Formula & Space group & Method & Result \\
\hline
Sr3Bi2O8 & R-3m & r²SCAN+D3(BJ)-ATM & conduction-band effective mass 0.33 m0 \\
Na2MgCdAs2 & P-4m2 & PBEsol+D3(BJ) & calculated minimum vertical band gap 0.435 eV \\